Simulation summary

[DFT (r2SCAN)] CdTe (F-43m), Cd-site Al at the 30° Te-core Shockley partial, Burgers vector 1/6⟨112⟩, line direction ⟨110⟩, glide plane (111), lowest-energy core found, one defect per 18.5 Å of line: distance from Al to its nearest atom (in the bulk, charge +1) = 2.66 Å, Löwdin charge of Al (in the bulk, charge +1) = 0.26 e